Simulation summary

| formula | symmetry | theory | remark | mixing energy relative to HfZrO<sub>4</sub> and HfSnO<sub>4</sub> in the P21/m structure [meV atom⁻¹] |
|---|---|---|---|---|
| Hf<sub>2</sub>ZrSnO<sub>8</sub> | Pm, no. 6 | LAK | doubtful: it includes the strain energy of another functional's geometry | 7.451 |